ScGeF7 in P21/m by r²SCAN -> abs(C_Q) for Ge 31.1 MHz, highest Ge NQR frequency 5.18 MHz
In2CrPuO8 in Cmmm by r2SCAN+U -> abs(C_Q) for Cr 32.6 MHz, highest Cr NQR frequency 16.5 MHz
NbV2Ga2 in P4/mbm by r²SCAN -> abs(C_Q) for V 2.70 MHz, highest V NQR frequency 0.528 MHz, zz component of the Ga electric-field-gradient tensor in its principal axis system 4.58 ×10²¹ V/m², electric field gradient asymmetry η at the gallium nucleus 0.93, abs(C_Q) for Ga 18.9 MHz, highest Ga NQR frequency 10.8 MHz
NaLiCu2Cl4 in I-42m by r²SCAN -> abs(C_Q) for Li 0.048 MHz, highest Li NQR frequency 0.024 MHz, zz component of the Cu electric-field-gradient tensor in its principal axis system 2.05 ×10²¹ V/m², electric field gradient asymmetry η at the copper nucleus 0.00, abs(C_Q) for Cu 10.9 MHz, highest Cu NQR frequency 5.45 MHz
EuLu2F8 in C2/m by r²SCAN -> abs(C_Q) for Lu 879 MHz, highest Lu NQR frequency 188 MHz
LaCe2Pd4Ge2Si2 in Immm by r²SCAN -> abs(C_Q) for Ge 35.0 MHz, highest Ge NQR frequency 5.82 MHz, zz component of the Si electric-field-gradient tensor in its principal axis system 0.92 ×10²¹ V/m², electric field gradient asymmetry η at the silicon nucleus 0.64
K3Zn2NiF9 in P-3m1 by r2SCAN+U -> abs(C_Q) for Ni 0.048 MHz, highest Ni NQR frequency 0.024 MHz
Cu3Ni(OH)6Br2 in R-3m by r2SCAN+U -> abs(C_Q) for Br 33.3 MHz, highest Br NQR frequency 16.7 MHz